{"compound": "MoLiS2", "space_group": "No. 2", "system": "neutral molybdenum antisite on the lithium site (site 1 of 2), supercell size: 32 atoms", "method": "r2SCAN+rVV10", "total spin moment per cell [μ_B]": 1, "max. atomic spin moment ms [μ_B]": 0.693}
{"compound": "Zn5Hf4Sc(101) slab", "space_group": "No. 123", "system": "9.6 Å thin film", "method": "r2SCAN+SOC", "density of states within about 0.2 eV of the Fermi energy [states/eV per atom]": 0.830}